DFT results

formula & case & theory & remark & C 1s BE (vs. E$_{vac}$ of the adsorbate-free surface, one-point calibration to experiment) [eV] \\
\hline
amorphous HfO2 with 6.7 OH per nm² & C atom (in a molecule with no bond to the surface; bonded to 2 H and 2 C; one of 2 alike) of intact adsorbed 3-hexyne, coverage 0.84 per nm² & PBEsol ΔSCF on r²SCAN+rVV10 geometries & its lab check passed, but had no case like this; one small patch, and a learned potential made the glass & 290.08 \\